Simulation summary

Calculations on Nb2AsP (space group Cm) (-4.5% uniaxial strain along [100], other dimensions held) with DFT (PBEsol) yield a D(E) averaged from about 0.4 eV below to about 0.4 eV above E$_F$ of 0.240 states/eV per atom, a ΔE vs. the undeformed cell of 30.16 meV/atom and an axial stress under uniaxial loading (tensile positive) of -13.60 GPa. With r2SCAN meta-GGA, we obtain for monoclinic NbWTi2O8 (space group Cm, No. 8) ((001)-plane biaxial strain: +0.5%) a D(E) averaged from about 0.4 eV below to about 0.4 eV above E$_F$ of 0.153 states/eV per atom, a ΔE vs. the undeformed cell of 0.697 meV/atom and an average in-plane stress (tensile positive) of 1.911 GPa. Calculations on Nb$_5$N$_6$ (space group P6$_3$/mcm, hexagonal) with rSCAN yield a D(E) averaged from about 0.4 eV below to about 0.4 eV above E$_F$ of 0.284 states/eV per atom. With DFT (PBEsol), we obtain for Ni$_5$AuZn$_6$ (space group Pmmm, orthorhombic) (+1% uniaxial strain along [100], other dimensions held) a D(E) averaged from about 0.4 eV below to about 0.4 eV above E$_F$ of 0.351 states/eV per atom, a ΔE vs. the undeformed cell of 0.742 meV/atom and an axial stress under uniaxial loading (tensile positive) of 2.078 GPa. Calculations on ordered AgGaS$_{0.25}$Se$_{1.75}$ (space group P3m1, trigonal) (at 2 GPa) with AM05 yield a D(E) averaged from about 0.4 eV below to about 0.4 eV above E$_F$ of 0.521 states/eV per atom. Calculations on CsLaP$_2$O$_7$ (space group P4/mmm, tetragonal) with DFT (PBEsol) yield a D(E) averaged from about 0.4 eV below to about 0.4 eV above E$_F$ of 0.065 states/eV per atom. Calculations on MoReSn$_2$S$_8$ (space group P3m1, trigonal) with DFT-LDA yield a D(E) averaged from about 0.4 eV below to about 0.4 eV above E$_F$ of 0.247 states/eV per atom. With DFT (PBE), we obtain for Rh$_2$NiAgAl$_{12}$ (space group I4/mmm, tetragonal) a D(E) averaged from about 0.4 eV below to about 0.4 eV above E$_F$ of 0.359 states/eV per atom.